{"compound": "bare TiN(100)", "system": "reaction Ru(tmm)(CO)3 → Ru(tmm)(CO)2* + CO* (Ru(tmm)(CO)3 = tricarbonyl(trimethylenemethane)ruthenium) at a full inhibitor layer of benzaldehyde (bound by benzaldehyde → benzaldehyde*; 2.2 per nm²), less one molecule per cell,, 1.78 nm² cell", "method": "rev-vdW-DF2//r2SCAN+rVV10", "remark": "not checked against measurements", "ΔE_rxn (separated reactants → adsorbed products) [eV]": -0.38}
{"compound": "clean Ru(0001) surface", "system": "reaction HfI4 → HfI3* + I* at a full inhibitor layer of ethanol (bound by EtOH → C2H5O* + ½ H2; 5.7 per nm²), 1.57 nm² surface unit cell, gas-phase pressure of 10 Pa", "method": "transition-state theory on optB88-vdW//r2SCAN+rVV10", "remark": "not checked against measurements; an inhibitor lifts off the surface, over an unknown barrier; from a constrained structure, not a true saddle; includes a rearrangement of the surface; other bonds change too; the inhibitors move aside, over an unknown barrier; the top may be a constrained point on the way into the layer; with estimated vibrations", "log10(k/s⁻¹) from the adsorbed state at 250 °C": 0.8}
{"compound": "clean Cu(111) surface", "system": "reaction CoCp(CO)2 → Co(C5H5)(CO)* + CO* (CoCp(CO)2 = dicarbonyl(cyclopentadienyl)cobalt), simulation cell cross-section 0.88 nm²", "method": "RPBE//r2SCAN+rVV10", "remark": "not checked against measurements; a structure isn't fully relaxed", "ΔE_rxn (separated reactants → adsorbed products) [eV]": 0.49}
{"compound": "a-HfO2 surface covered with fluorine at 6.7 atoms/nm²", "system": "reaction [C2H6N]* + MoCl5 → Cl* + [C2H6N]MoCl4 at a full inhibitor layer of (dimethylamino)trimethylsilane (bound by SiMe3(NMe2) + F* → C2H6N* + SiC3H9F; 2.5 per nm²), simulation cell cross-section 1.19 nm²", "method": "HSE06-D3(BJ)//r2SCAN+rVV10", "remark": "not checked against measurements; an unconfirmed saddle; one patch of a glass that a learned potential made; the slab has a lower form", "ETS − E(separated reactants) [eV]": -0.81, "barrier height measured from the adsorbed state [eV]": 0.41}
{"compound": "β-Si3N4(0001) slab with coverages of 6.0 nm⁻² for Si-H and 6.0 nm⁻² for NH", "system": "reaction MoF6 → MoF5* + F* (opening one of the surface's Si-N bonds), simulation cell cross-section 1.50 nm²", "method": "optB88-vdW//r2SCAN+rVV10", "remark": "r2SCAN+rVV10 missed its lab check on barriers; the path was followed in a higher electronic state", "ETS − E(separated reactants) [eV]": 1.39}
{"compound": "amorphous SiO2 with 4.1×10¹⁴ OH/cm²", "system": "reaction O-[C3H9Si]* + TiBr4 → O-TiBr3* + [C3H9Si]Br at a full inhibitor layer of (dimethylamino)trimethylsilane (bound by SiMe3(NMe2) + H* → SiC3H9* + C2H7N; 2.8 per nm²), 1.45 nm² surface unit cell, gas-phase pressure of 10 Pa", "method": "transition-state theory on optB88-vdW//r2SCAN+rVV10", "remark": "not checked against measurements; one patch of a glass that a learned potential made; the slab has a lower form; with estimated vibrations", "log10 of the net rate per site in s⁻¹ at 250 °C, ignoring competing reactions": -14.1, "log10 of the net rate per site in s⁻¹ at 400 °C, ignoring competing reactions": -11.2, "log10 of the net rate per site in s⁻¹ at 550 °C, ignoring competing reactions": -9.3}
{"compound": "bare W(110)", "system": "methoxo(methyl)bis(methylcyclopentadienyl)hafnium adsorbed on a full inhibitor layer of butanethiol (bound by BuSH → C4H9S* + ½ H2; 6.1 per nm²), 1.48 nm² cell", "method": "transition-state theory on optB88-vdW//r2SCAN+rVV10", "remark": "not checked against measurements; with estimated vibrations", "log10(k_des/s⁻¹) for molecular desorption at 150 °C": 11.0, "log10(k_des/s⁻¹) for molecular desorption at 250 °C": 12.5}